Q: What does GFN1-xTB (tight binding) give for CdPb3SeTe3 (Amm2, orthorhombic) (remark: doubtful: it relaxed to a cell whose proportions differ from the given one's by over 8%)?
A: The average volume per atom is 28.9 Å^3/atom.